Simulation summary

With LDA, we obtain for hexagonal BaPt₃Cu₂ (space group P6/mmm) a N(E) within ~0.2 eV of E_F of 0.458 states/eV per atom.
Calculations on Ba2Cd3Ag (space group R-3m) with rVV10 yield a N(E) within ~0.2 eV of E_F of 0.892 states/eV per atom.
Calculations on NiPt2 (space group I4/mmm) with LDA (VWN) yield a N(E) within ~0.2 eV of E_F of 1.674 states/eV per atom, a Fermi-surface average of v_F of 3.255 10⁵ m/s, a spin polarisation of the electronic states near the Fermi level of -30.72 % and a maximum spin magnetic moment on a single atom of 0.720 μ_B.
Calculations on rhombohedral Ge₂MnSe₄ (space group R3̄m) (at 1 GPa) with r²SCAN+rVV10 (remark: doubtful: two programs disagree under rVV10) yield a N(E) within ~0.2 eV of E_F of 0.380 states/eV per atom and a spin polarisation of the electronic states near the Fermi level of 48.48 %.
Calculations on TiNi2P2 (space group I4/mmm) with HSE06 yield a N(E) within ~0.2 eV of E_F of 0.217 states/eV per atom.
Calculations on tetragonal Ti₃W₂Ru (space group P4/mmm) with optB88-vdW yield a N(E) within ~0.2 eV of E_F of 1.137 states/eV per atom.
Calculations on monoclinic MoTeS₄ (space group P2/m) (+2% biaxial strain in the (100) plane) with r2SCAN yield a N(E) within ~0.2 eV of E_F of 0.176 states/eV per atom, a spin polarisation of the electronic states near the Fermi level of 99.87 % and a maximum spin magnetic moment on a single atom of 1.769 μ_B.
Calculations on cubic TiMo₂Cu (space group F4̄3m) with vdW-DF-cx yield a N(E) within ~0.2 eV of E_F of 1.143 states/eV per atom and a Fermi-surface average of v_F of 2.432 10⁵ m/s.